DFT results

Compound  Symmetry  System  Functional  Remark  Result
Sr2Pt3AuGa4  C222  Si substituting for Ga (site 2 of 3), 1 in 12  r2SCAN+SOC  -  density of states within about 0.4 eV of the Fermi level 0.469 states/eV per atom
(100)-oriented MgCd2Hg2Se5 surface  I-4m2  8.6 Å thick layer  rSCAN  doubtful: it includes the strain energy of another functional's geometry  surface energy 0.3 J/m2
Ag2GeS3  Cc  (010) surface, 18.1 Å film  DFT-r2SCAN  -  electron affinity 4.7 eV
ZrNbSb  I4/mmm  neutral Zr_Nb, 30-atom supercell, elemental reference states  DFT-r2SCAN  -  defect formation energy -0.4 eV